Calculated properties

Ti2NiF9 [P-3m1] | PBEsol+SOC | density of states within about 0.4 eV of the Fermi energy 0.699 states/eV per atom | maximum local spin moment 1.444 Bohr magnetons | largest orbital moment magnitude on any atom 0.165 Bohr magnetons
Pb<sub>3</sub>SnSe<sub>4</sub> [#12], at 3 GPa | HSE06 | computed bandgap energy 0.25 eV